Computed values

Compound & Symmetry & Case & Functional & Remark & Result \\
\hline
diamond cubic Si & Fd-3m & interstitial C next to interstitial H, charge +1, Cs symmetry, local vibrational mode: the 6th highest of 7 & r2SCAN & - & harmonic wavenumber 558 cm-1; harmonic wavenumber (¹³C in place of ¹²C at the defect's C) 556 cm-1; harmonic wavenumber (³⁰Si in place of ²⁸Si at a Si 1.80 Å from the defect's C) 551 cm-1 \\
amorphous InGaZnO$_4$ with 6.9 OH/nm² & - & band of the Ga-O stretch of OH bonded to Ga (mixed with the bend of OH bonded to two Zn; the lower in wavenumber of 2 such; one mode per cell), cell area 1.2 nm² & PBEsol & such values missed their lab check in r2SCAN+rVV10; one small patch, and a learned potential made the glass & harmonic wavenumber 634 cm-1 \\